First-principles data

Compound & System & Method & Upward displacement of the Br atom at 16.19 fs [Å] & Upward displacement of the Br atom at 33.79 fs [Å] & Upward displacement of the Br atom at 53.59 fs [Å] & Upward displacement of the Br atom at 77.79 fs [Å] & Upward displacement of the Br atom at 110.79 fs [Å] \\
\hline
initially bare Si(100), with buckled dimers (p(2×2)), then modified (added HBr: 3.4 per nm²) & recoil ejection of Br from the surface, kick along the outward normal to the Br atom, which has 1 Br-Si bond to the surface and is outermost, 1.18 nm² cell at 0 K, one trajectory after a recoil of 5.01 eV & r²SCAN molecular dynamics & 0.54 & 1.06 & 1.54 & 2.01 & 2.50 \\